beta-silicon nitride, Mn atom occupying a Si lattice site, charge -2, spin 5/2, about Cs symmetry, nucleus: N with 3 Si at 1.73 to 1.76 Å, 3.05 Å from the atom with the most spin by DD-PBE0 on HSE06 geometries => isotropic hyperfine parameter A_iso of ¹⁴N 0.67 MHz, ¹⁴N anisotropic hyperfine constant b (A∥ = a + 2b) 0.31 MHz, CQ(¹⁴N) -2.43 MHz, integrated spin magnetization in the atom's Voronoi volume 0.018 electrons